r²SCAN gives La3Mg2Pt3In in Amm2 a reflectance at 450 nm of 41 %, a reflectance at 550 nm of 53 %, a reflectance at 633 nm of 58 % and a reflectance at 650 nm of 57 %.
r²SCAN gives orthorhombic Sc2Rh4GeSi in Amm2 a reflectance at 450 nm of 42 %, a reflectance at 550 nm of 47 %, a reflectance at 633 nm of 51 % and a reflectance at 650 nm of 50 %.
r²SCAN predicts that tetragonal Ni2CoGe in P4/mmm has a reflectance at 450 nm of 60 %, a reflectance at 550 nm of 65 %, a reflectance at 633 nm of 67 % and a reflectance at 650 nm of 67 %.
r²SCAN predicts that hexagonal LiDyGe in P-62m has a reflectance at 450 nm of 53 %, a reflectance at 550 nm of 49 %, a reflectance at 633 nm of 50 % and a reflectance at 650 nm of 50 %.
r²SCAN gives La3Y in Cmmm a reflectance at 450 nm of 70 %, a reflectance at 550 nm of 71 %, a reflectance at 633 nm of 69 % and a reflectance at 650 nm of 69 %.
r2SCAN+rVV10 gives rhombohedral La4P2Te in R-3m a reflectance at 450 nm of 28 %, a reflectance at 550 nm of 24 %, a reflectance at 633 nm of 24 % and a reflectance at 650 nm of 25 %.
r²SCAN gives V4Al41 in F-43m a reflectance at 450 nm of 73 %, a reflectance at 550 nm of 69 %, a reflectance at 633 nm of 70 % and a reflectance at 650 nm of 70 %.
r²SCAN predicts that hexagonal ScRh6Sn4 in P-6m2 has a reflectance at 450 nm of 51 %, a reflectance at 550 nm of 50 %, a reflectance at 633 nm of 55 % and a reflectance at 650 nm of 55 %.
r²SCAN gives orthorhombic MgAu6Zn5 in Immm a reflectance at 450 nm of 77 %, a reflectance at 550 nm of 70 %, a reflectance at 633 nm of 70 % and a reflectance at 650 nm of 71 %.
r2SCAN+rVV10 predicts that monoclinic Y6SiTe5 in C2/m has a reflectance at 450 nm of 26 %, a reflectance at 550 nm of 26 %, a reflectance at 633 nm of 23 % and a reflectance at 650 nm of 21 %.
r2SCAN+rVV10 gives cubic Ba6In2OF in Fm-3m a reflectance at 450 nm of 34 %, a reflectance at 550 nm of 43 %, a reflectance at 633 nm of 45 % and a reflectance at 650 nm of 46 %.
r²SCAN predicts that orthorhombic Hf5Rh2In4 in Pbam has a reflectance at 450 nm of 52 %, a reflectance at 550 nm of 55 %, a reflectance at 633 nm of 57 % and a reflectance at 650 nm of 56 %.
r²SCAN gives Li4TaO5 in I4/m a reflectance at 450 nm of 6 %, a reflectance at 550 nm of 4 %, a reflectance at 633 nm of 9 % and a reflectance at 650 nm of 12 %.
r2SCAN+rVV10 gives HgGeS in Pmmn a reflectance at 450 nm of 56 %, a reflectance at 550 nm of 53 %, a reflectance at 633 nm of 51 % and a reflectance at 650 nm of 50 %.
r²SCAN predicts that monoclinic Sc4PNS2 in P2/m has a reflectance at 450 nm of 27 %, a reflectance at 550 nm of 22 %, a reflectance at 633 nm of 20 % and a reflectance at 650 nm of 21 %.
r²SCAN gives orthorhombic ScTiPd4 in Cmcm a reflectance at 450 nm of 54 %, a reflectance at 550 nm of 49 %, a reflectance at 633 nm of 53 % and a reflectance at 650 nm of 52 %.